At the PET-OMAD-S (machine-learned potential) level, BAl₄AsSb₄ (space group Imm2, No. 44) (remark: without LO-TO splitting) shows a highest optical phonon frequency at Γ of 537 1/cm.

At the AK13 level, NO₂ (space group P-1, No. 2) (under an applied pressure of 4.5 GPa) shows a calculated energy band gap of 2.8 eV.

At the PBEsol+DMFT level, Ti₃TaCo₄ (space group P4/mmm, No. 123) shows a calculated energy band gap of 0.0 eV.

At the CHGNet 0.3.0 (machine-learned potential) level, RuNi₃Cu₄ (space group Cmm2, No. 35) (+1.12% [010]/[100] shear strain) shows an E_strain of 0.386 meV atom⁻¹ and a shear stress τ of 0.949 GPa.